Calculated properties

Q: What does r2SCAN shifted to the HSE06 gap give for BaCa2RhO5 in Immm?
A: The calculated optical absorption onset relative to Eg is 0.08 eV and the coefficient of direct absorption for 589 nm light is 43 per μm.

Q: What does r2SCAN shifted to the HSE06 gap give for BiCm3O3 in C2/m?
A: The calculated optical absorption onset relative to Eg is 0.26 eV and the optical absorption edge at 10 μm⁻¹ (direct transitions only) is 1.85 eV.

Q: What does r2SCAN+rVV10 shifted to the HSE06 gap give for Cs2PdAt2Cl4 in I4/mmm?
A: The calculated optical absorption onset relative to Eg is 0.29 eV and the coefficient of direct absorption for 589 nm light is 43 per μm.

Task: estimate the r2SCAN shifted to the HSE06 gap result for BaBi(PO4)2 in P-3.
Answer: calculated optical absorption onset relative to Eg 0.08 eV, optical absorption edge at 10 μm⁻¹ (direct transitions only) 1.13 eV, coefficient of direct absorption for 589 nm light 35 per μm and limiting efficiency of a 0.5-micrometre-thick solar cell based on the direct absorption spectrum 17.7 %

Task: estimate the r2SCAN+rVV10 shifted to the HSE06 gap result for Cs2USe3 in C2/m.
Answer: calculated optical absorption onset relative to Eg 0.01 eV

Q: What does r2SCAN+U shifted to the HSE06 gap give for Ba2ZnFe2F14 in Pc?
A: The calculated optical absorption onset relative to Eg is 0.01 eV, the optical absorption edge at 10 μm⁻¹ (direct transitions only) is 1.94 eV, the coefficient of direct absorption for 589 nm light is 12 per μm and the limiting efficiency of a 0.5-micrometre-thick solar cell based on the direct absorption spectrum is 26.4 %.